Calculated properties

Crystal	Space group	System	Theory	Remark	Principal ²⁷Al hyperfine value (smallest in size) [MHz]	Principal ²⁷Al hyperfine value (middle in size) [MHz]	Principal ²⁷Al hyperfine value (largest in size) [MHz]
w-aluminum nitride	-	complex formed by a hafnium dopant on an aluminum site and a hafnium dopant on an aluminum site, charge 0, spin 1, about Cs symmetry, nucleus: Al with 4 N at 1.80 to 1.90 Å, 3.28 Å from the atom with the most spin	hybrid DFT (HSE06)	the ground state is unsure; the isotropic part lacks core polarization	33.6	34.1	39.9
alpha-aluminum oxide	R-3c, #167	interstitial rhodium atom, charge +2, spin 1/2, about Ci symmetry, nucleus: Al with 6 O at 1.80 to 2.10 Å, 2.86 Å from the atom with the most spin, mean of 2 alike	hybrid DFT (HSE06)	the isotropic part lacks core polarization	-1.60	-3.44	-3.76